{"compound": "ordered MgAgAs0.5P0.5", "space_group": "P4mm", "system": "m/n superlattice, m = 3, n = 3", "method": "LDA", "remark": "doubtful: it includes the strain energy of another functional's geometry", "formation energy [eV per atom]": -0.27}
{"compound": "TaMoVCrC2", "space_group": "Pm", "system": "m/n superlattice, m = 1, n = 1", "method": "PBEsol", "volume [Å³ per atom]": 11.5}
{"compound": "ordered Al0.5Ga0.5Te", "space_group": "P4/nmm", "system": "m/n superlattice, m = 4, n = 4", "method": "LDA", "density of states within about 0.4 eV of the Fermi level [states/eV per atom]": 0.421}
{"compound": "CaLaTeSe", "space_group": "P4/mmm", "system": "m/n superlattice, m = 3, n = 3", "method": "r²SCAN", "density [g/cm³]": 5.226, "mean distance to the nearest neighbour [Å]": 3.039, "lattice constant a [Å]": 4.440, "lattice constant c [Å]": 18.64, "mean distance from Se to its 6 nearest neighbours [Å]": 3.091, "mean distance from Te to its 6 nearest neighbours [Å]": 3.167}